DFT results

Within N12, Sb3AsNb4O16 [P1] is found to have a volume of 13.7 Å³/atom. Within SevenNet-l3i5 (machine-learned potential), ordered Ga0.5In0.5Bi [R3m, rhombohedral] is found to have a lowest optical phonon at the zone centre (negative if imaginary) of 25.27 cm⁻¹. Within SevenNet-0 (machine-learned potential), Nb5TiC3 [P31m, trigonal] (remark: doubtful: the cell is unstable against strain in DFT) is found to have a bulk modulus of 198 GPa. SnBeGe2P4 [I-4, tetragonal] was studied in DFT (PBEsol), where its density of states within about 0.2 eV of the Fermi level equals 0.508 states/eV per atom.